Simulation summary

Nb4Ge2C (311) surface (#227) by DFT (r2SCAN) → surface energy γ 2.18 J m-2
Ba2PrGaS5 (110) surface (#69) by DFT (r2SCAN) → surface energy γ 0.58 J m-2
InTeS2 (01-15) surface (#166) by r²SCAN+rVV10 → surface energy γ 0.19 J m-2
Sc3Ni2 (01-2) surface (#2), ISPIN = 1 by DFT (r2SCAN) → surface energy γ 1.40 J m-2